Calculated properties

When silicon (Si) (space group Fd-3m) (pulled along [100] under a steady isostatic pressure of 8 GPa, otherwise free to deform, stress and strain zeroed after pressurization) is calculated with r2SCAN (remark: on a k-mesh that may miss the band edges), the calculated Eg at 12.5% strain in tension is 0.00 eV, the calculated Eg at 15% strain in tension is 0.00 eV, the calculated Eg at 17.5% strain in tension is 0.00 eV and the calculated Eg at 20% strain in tension is 0.00 eV.